Computed values

1. NO adsorbed on Rh(111), supercell area of 1.01 nm²: r2SCAN+rVV10//rev-vdW-DF2 (remark: lies above a mixture of thinner and denser layers in rev-vdW-DF2; the slab's lower magnetic state isn't used) mean energy of adsorption per adsorbed species at 13.9 nm⁻² (more negative = stronger binding, zero = unbound) -2.14 eV